α-TiNI (Pmmn) / r2SCAN+rVV10 / incompressibility 48 GPa
SmCoGe (Pnma) / r2SCAN / incompressibility 67 GPa
LaVGe₃ (P6₃/mmc) / r2SCAN+rVV10 / incompressibility 94 GPa
Heusler DyAg₂In / PBEsol / incompressibility 92 GPa
V₄O₉ (Pnma) / r2SCAN+U / incompressibility 117 GPa
GdCuZn₂ (Cmcm) / r2SCAN+rVV10 / incompressibility 89 GPa
Er₂CuSb₄ (P4̄m2) / r2SCAN / incompressibility 74 GPa
GdMnTeO₆ (C2/c) / r2SCAN / incompressibility 148 GPa